Computed values

At the r2SCAN+rVV10 level, trigonal magnesium zirconium nitride Mg2ZrN2 (P-3m1, #164) shows an average volume per atom of 13.6 Å3/atom.

At the DFT-r2SCAN level, tetragonal europium palladium aluminum silicide EuPdAl4Si2 (P4/mmm, #123) shows a perceptual lightness L* of 77, an a* of -1, a colour coordinate b* of -1 and a chroma C* of 1.

At the DFT-r2SCAN level, monoclinic intermetallic Mg3Cu2Ga4 (C2/m, #12) shows an elastic stiffness constant C44 of 34.8 GPa, an elastic stiffness constant C55 of 43.2 GPa, an elastic stiffness constant C66 of 39.0 GPa, an elastic stiffness constant C15 of -16.1 GPa, an elastic stiffness constant C25 of -10.1 GPa and an elastic stiffness constant C35 of -15.2 GPa.

At the r2SCAN+rVV10 level, monoclinic Cd(SeH)Br (C2/m, #12) shows a Se-site V_zz of 28.9 ×10²¹ V/m², a (V_xx − V_yy)/V_zz at the Se site of 0.41, a Br-site V_zz of -20.7 ×10²¹ V/m², a (V_xx − V_yy)/V_zz at the Br site of 0.55, a magnitude of e²qQ/h at the Br site of 155 MHz and a frequency of the uppermost Br NQR line of 81.2 MHz.

At the DFT-r2SCAN level, cubic intermetallic Zn16Al13 (I-43m, #217) shows an average volume per atom of 15.8 Å3/atom.

According to DFT-r2SCAN, rhombohedral strontium hafnium oxide SrHfO3 (R-3, #148) has an inverse volume compressibility of 123 GPa.

According to r2SCAN+rVV10, tetragonal Ba8As5H (I-4, #82) has an avg. Bader vol. (Ba) of 30.1 Å3, an avg. Bader vol. (As) of 43.3 Å3 and an avg. Bader vol. (H) of 23.7 Å3.

At the r2SCAN+rVV10 level, trigonal rubidium indium bromide RbInBr3 (P-3, #147) shows an incompressibility of 15 GPa.

At the r2SCAN + SOC level, orthorhombic rubidium potassium silver chloride Rb2KAgCl4 (Cmcm, #63) shows a spin-orbit-induced spin splitting in the valence band of 0.00 meV, a coefficient α of the SOC-induced valence-band spin splitting of 0.00 eV Å, a conduction-band spin splitting of 0.00 meV and a SOC-induced spin-splitting parameter α (conduction band) of 0.00 eV Å.

According to GW (G0W0 from r2SCAN), rhombohedral manganese iron niobium oxide Mn2FeNbO6 (R3, #146) has a computed bandgap energy of 2.20 eV.

At the r2SCAN+U+rVV10 level, tetragonal potassium chromium iodide K2CrI4 (I4/mmm, #139) shows a real relative permittivity (n² − k²) at 633 nm of 3.3 and an absorptive part ε_2 of the complex permittivity for 633 nm light of 0.34.

According to DFT-HSE06, monoclinic lithium thorium bromide LiThBr5 (C2/c, #15) has a computed bandgap energy of 4.93 eV.

According to DFT-r2SCAN, CaMg4In2 (P42/mnm) has a ΔH_f of -0.23 eV atom⁻¹.

At the DFT-r2SCAN level, monoclinic scandium magnesium nitride Sc3MgN (Pm, #6) shows a minimum scandium–nitrogen bond distance d_min of 2.20 Å, a minimum Sc–Sc interatomic distance of 3.05 Å and a minimum scandium–magnesium bond distance d_min of 3.19 Å.

At the r2SCAN+rVV10 level, orthorhombic Rb2PtSeS (Imm2, #44) shows an electron effective mass m* of 0.76 m0.

At the r2SCAN+rVV10 shifted to the HSE06 gap level, tetragonal barium gallium aluminum telluride BaGaAlTe4 (P4/nbm, #125) shows a refractive index n (λ → ∞) of 2.66, an electronic dielectric constant of 7.07, a n at 589 nm of 2.97, a birefringence in the long-wavelength limit of 0.220, a double refraction for 589 nm light of 0.282 and a direct absorption onset at α = 1 μm⁻¹ of 2.44 eV.